Calculated properties

formula, symmetry, method, result
Be2Rh3La, P6/mmm, r2SCAN, magnetic moment per atom 0.00 μB/atom
Al3Zr2C4, P-6m2, r2SCAN, magnetic moment per atom 0.00 μB/atom
FeNaF3, Cmcm, DFT (HSE06), HSE06 starting-point band gap for G0W0 3.77 eV
HgPbTl2Te4, C222, r2SCAN+rVV10, compression modulus 30 GPa
GeNBr, P21, r2SCAN+rVV10, mean atomic volume 22.6 Å3/atom
Ga6ZnLi3, R-3m, r2SCAN, magnetic moment per atom 0.00 μB/atom
AlRa2SeBr5, Cc, r2SCAN+rVV10, magnetic moment per atom 0.00 μB/atom
IrLi3O4, P2/c, PBE, maximum local moment m_max 0.73 μB; μ0M 0.00 T; absolute value of the spin polarization at EF 0.0 %; energetic preference for ferromagnetism over the lowest-lying alternative ordering -9 meV per magnetic atom
pyrite-type ZnSe2, Pa-3, PBE, formation energy per atom -0.33 eV per atom
PbAu2Pd2Sb3, Imm2, r2SCAN, mean atomic volume 22.5 Å3/atom
ScKTe2, R-3m, PBE, mean atomic volume 33.0 Å3/atom
Ir2Ca5N6, I4/mmm, PBE, calculated bandgap energy 0.00 eV